Simulation summary

Task: estimate the DFT (r2SCAN) result for Ba2Ga3Al5 (space group P-4m2) (remark: metallic, and in good metals electrons carry most of the heat).
Answer: bulk/shear modulus ratio 1.43, speed of sound (longitudinal) 4.87 km s⁻¹, transverse sound velocity 2.93 km s⁻¹, mean sound speed 3.24 km s⁻¹, characteristic Debye temperature Θ 339 K and κ_L,min 0.74 W m⁻¹ K⁻¹

Q: What does DFT (r2SCAN) give for Ca2Pt7AlSi3 (space group I-4m2) (remark: metallic, and in good metals electrons carry most of the heat)?
A: The bulk/shear modulus ratio is 2.73, the speed of sound (longitudinal) is 4.48 km s⁻¹, the transverse sound velocity is 2.22 km s⁻¹, the mean sound speed is 2.49 km s⁻¹, the characteristic Debye temperature Θ is 288 K and the κ_L,min is 0.75 W m⁻¹ K⁻¹.

Task: estimate the DFT (r2SCAN) result for Ca2RhPdP2 (space group Pmc21) (remark: metallic, and in good metals electrons carry most of the heat).
Answer: bulk/shear modulus ratio 2.05, speed of sound (longitudinal) 5.52 km s⁻¹, transverse sound velocity 3.00 km s⁻¹, mean sound speed 3.35 km s⁻¹, characteristic Debye temperature Θ 370 K and κ_L,min 0.88 W m⁻¹ K⁻¹

Task: estimate the DFT (r2SCAN) result for Ca2ZnGe (space group P21/m) (remark: metallic, and in good metals electrons carry most of the heat).
Answer: bulk/shear modulus ratio 1.34, speed of sound (longitudinal) 4.90 km s⁻¹, transverse sound velocity 3.00 km s⁻¹, mean sound speed 3.31 km s⁻¹, characteristic Debye temperature Θ 337 K and κ_L,min 0.71 W m⁻¹ K⁻¹

Q: What does DFT (r2SCAN) give for ordered PdIn0.75Al0.25 (space group P4/mmm) (remark: metallic, and in good metals electrons carry most of the heat)?
A: The bulk/shear modulus ratio is 3.36, the speed of sound (longitudinal) is 4.44 km s⁻¹, the transverse sound velocity is 2.05 km s⁻¹, the mean sound speed is 2.31 km s⁻¹, the characteristic Debye temperature Θ is 269 K and the κ_L,min is 0.73 W m⁻¹ K⁻¹.

Task: estimate the DFT (r2SCAN) result for Ca2Pt4Zn3Ga (space group P-4m2) (remark: metallic, and in good metals electrons carry most of the heat).
Answer: bulk/shear modulus ratio 4.28, speed of sound (longitudinal) 3.77 km s⁻¹, transverse sound velocity 1.59 km s⁻¹, mean sound speed 1.80 km s⁻¹, characteristic Debye temperature Θ 203 K and κ_L,min 0.55 W m⁻¹ K⁻¹

Task: estimate the r2SCAN+U result for Ba3Fe2RhO9 (space group P63mc).
Answer: bulk/shear modulus ratio 1.93, speed of sound (longitudinal) 5.73 km s⁻¹, transverse sound velocity 3.17 km s⁻¹, mean sound speed 3.54 km s⁻¹, characteristic Debye temperature Θ 443 K and κ_L,min 1.2 W m⁻¹ K⁻¹

Q: What does DFT (r2SCAN) give for Pd12Au3Zn (space group P4/mmm) (remark: metallic, and in good metals electrons carry most of the heat)?
A: The bulk/shear modulus ratio is 3.83, the speed of sound (longitudinal) is 4.24 km s⁻¹, the transverse sound velocity is 1.86 km s⁻¹, the mean sound speed is 2.10 km s⁻¹, the characteristic Debye temperature Θ is 252 K and the κ_L,min is 0.72 W m⁻¹ K⁻¹.

Task: estimate the r2SCAN+rVV10 result for AsS2 (space group P21).
Answer: bulk/shear modulus ratio 1.44, speed of sound (longitudinal) 3.17 km s⁻¹, transverse sound velocity 1.91 km s⁻¹, mean sound speed 2.11 km s⁻¹, characteristic Debye temperature Θ 222 K and κ_L,min 0.48 W m⁻¹ K⁻¹

Q: What does DFT (r2SCAN) give for Ta2O5 (space group C2/m)?
A: The bulk/shear modulus ratio is 3.39, the speed of sound (longitudinal) is 6.29 km s⁻¹, the transverse sound velocity is 2.90 km s⁻¹, the mean sound speed is 3.26 km s⁻¹, the characteristic Debye temperature Θ is 405 K and the κ_L,min is 1.2 W m⁻¹ K⁻¹.
In experiments on Ta2O5 (phase not stated), the longitudinal speed of sound is 4.8 km/s (textured sputtered film, surface acoustic waves) and the transverse speed of sound is 2.6 km/s (textured sputtered film, surface acoustic waves).

Q: What does DFT (r2SCAN) give for Ba2Zn2As2O (space group C2/m)?
A: The bulk/shear modulus ratio is 1.70, the speed of sound (longitudinal) is 4.11 km s⁻¹, the transverse sound velocity is 2.36 km s⁻¹, the mean sound speed is 2.62 km s⁻¹, the characteristic Debye temperature Θ is 275 K and the κ_L,min is 0.61 W m⁻¹ K⁻¹.

Task: estimate the DFT (r2SCAN) result for Sr2AgGa2 (space group C2/m) (remark: metallic, and in good metals electrons carry most of the heat).
Answer: bulk/shear modulus ratio 1.53, speed of sound (longitudinal) 3.09 km s⁻¹, transverse sound velocity 1.83 km s⁻¹, mean sound speed 2.03 km s⁻¹, characteristic Debye temperature Θ 200 K and κ_L,min 0.41 W m⁻¹ K⁻¹